Ba<sub>2</sub>CaPd<sub>3</sub>O<sub>6</sub> (Fmmm, no. 69) | r²SCAN | average on-site IFC (Ba): 73 N/m | average on-site IFC (Ca): 159 N/m | average on-site IFC (Pd): 360 N/m | average on-site IFC (O): 164 N/m
AgCd2AlS4 (I-42m) | r²SCAN | average on-site IFC (Ag): 41 N/m | average on-site IFC (Cd): 95 N/m | average on-site IFC (Al): 201 N/m | average on-site IFC (S): 140 N/m
MgMn3Te4 (P-4m2) | r2SCAN+rVV10 | average on-site IFC (Mg): 82 N/m | average on-site IFC (Mn): 90 N/m | average on-site IFC (Te): 101 N/m
MnVSbO<sub>6</sub> (Pbcn, no. 60) | r2SCAN+U | average on-site IFC (Mn): 133 N/m | average on-site IFC (V): 592 N/m | average on-site IFC (Sb): 557 N/m | average on-site IFC (O): 239 N/m
Bi2W2O9 (Pbcn) | r²SCAN | average on-site IFC (Bi): 185 N/m | average on-site IFC (W): 752 N/m | average on-site IFC (O): 234 N/m
Sm2Ta2O7Cl2 (C2/m) | r²SCAN | average on-site IFC (Sm): 193 N/m | average on-site IFC (Ta): 520 N/m | average on-site IFC (O): 220 N/m | average on-site IFC (Cl): 84 N/m
Cs<sub>2</sub>Pt<sub>3</sub>O<sub>8</sub> (C2/m, no. 12) | r²SCAN | average on-site IFC (Cs): 40 N/m | average on-site IFC (Pt): 642 N/m | average on-site IFC (O): 218 N/m
K<sub>4</sub>Cu<sub>2</sub>SbAs (Amm2, no. 38) | r2SCAN+rVV10 | average on-site IFC (K): 27 N/m | average on-site IFC (Cu): 80 N/m | average on-site IFC (Sb): 96 N/m | average on-site IFC (As): 105 N/m
AgPdRhO<sub>4</sub> (Imma, no. 74) | r²SCAN | average on-site IFC (Ag): 77 N/m | average on-site IFC (Pd): 501 N/m | average on-site IFC (Rh): 488 N/m | average on-site IFC (O): 219 N/m
Gd<sub>2</sub>WO<sub>6</sub> (P2<sub>1</sub>2<sub>1</sub>2<sub>1</sub>, no. 19) | r²SCAN | average on-site IFC (Gd): 209 N/m | average on-site IFC (W): 635 N/m | average on-site IFC (O): 214 N/m
Ca<sub>2</sub>SeS (P4/mmm, no. 123) | r²SCAN | average on-site IFC (Ca): 83 N/m | average on-site IFC (Se): 100 N/m | average on-site IFC (S): 77 N/m
Al<sub>2</sub>SeS<sub>2</sub> (I4<sub>1</sub>md, no. 109) | r2SCAN+rVV10 | average on-site IFC (Al): 199 N/m | average on-site IFC (Se): 123 N/m | average on-site IFC (S): 173 N/m
CuMnAsS<sub>4</sub> (Imma, no. 74) | r²SCAN | average on-site IFC (Cu): 74 N/m | average on-site IFC (Mn): 147 N/m | average on-site IFC (As): 104 N/m | average on-site IFC (S): 110 N/m
V<sub>2</sub>MoSiO<sub>6</sub> (P1, no. 1) | r2SCAN+U | average on-site IFC (V): 287 N/m | average on-site IFC (Mo): 336 N/m | average on-site IFC (Si): 404 N/m | average on-site IFC (O): 257 N/m
Bi2Sn4Se7 (C2/m) | r2SCAN+rVV10 | average on-site IFC (Bi): 65 N/m | average on-site IFC (Sn): 53 N/m | average on-site IFC (Se): 56 N/m
MnAl2Te4 (I-4) | r2SCAN+rVV10 | average on-site IFC (Mn): 89 N/m | average on-site IFC (Al): 134 N/m | average on-site IFC (Te): 109 N/m
Hg<sub>3</sub>CdS<sub>4</sub> (Pmn2<sub>1</sub>, no. 31) | r2SCAN+rVV10 | average on-site IFC (Hg): 69 N/m | average on-site IFC (Cd): 95 N/m | average on-site IFC (S): 117 N/m
ZnRuO<sub>4</sub> (P2/c, no. 13) | r²SCAN | average on-site IFC (Zn): 122 N/m | average on-site IFC (Ru): 594 N/m | average on-site IFC (O): 209 N/m
Au1 Cr1 S4 (P2/m) | r²SCAN | average on-site IFC (Au): 239 N/m | average on-site IFC (Cr): 188 N/m | average on-site IFC (S): 156 N/m
K<sub>2</sub>AsH (Cmcm, no. 63) | r2SCAN+rVV10 | average on-site IFC (K): 27 N/m | average on-site IFC (As): 113 N/m | average on-site IFC (H): 85 N/m
Ca<sub>5</sub>Ir<sub>3</sub>O<sub>12</sub> (P-62m, no. 189) | r²SCAN | average on-site IFC (Ca): 129 N/m | average on-site IFC (Ir): 589 N/m | average on-site IFC (O): 198 N/m
Ba<sub>2</sub>LaPaO<sub>6</sub> (P2<sub>1</sub>/c, no. 14) | r²SCAN | average on-site IFC (Ba): 91 N/m | average on-site IFC (La): 190 N/m | average on-site IFC (Pa): 466 N/m | average on-site IFC (O): 113 N/m
CdZnTeSe (I2<sub>1</sub>2<sub>1</sub>2<sub>1</sub>, no. 24) | r2SCAN+rVV10 | average on-site IFC (Cd): 84 N/m | average on-site IFC (Zn): 90 N/m | average on-site IFC (Te): 126 N/m | average on-site IFC (Se): 117 N/m
MnCr<sub>2</sub>SnO<sub>6</sub> (R3, no. 146) | r2SCAN+U | average on-site IFC (Mn): 145 N/m | average on-site IFC (Cr): 340 N/m | average on-site IFC (Sn): 416 N/m | average on-site IFC (O): 220 N/m